First-principles data

Q: What does RPBE give for diffusion of the pair of substitutional Cl and a vacancy on Al sites along the (211) twin boundary in θ-CuAl2 (remark: not checked against measurements)?
A: The E_seg relative to the same defect in bulk CuAl2 (negative = bound) is -0.51 eV.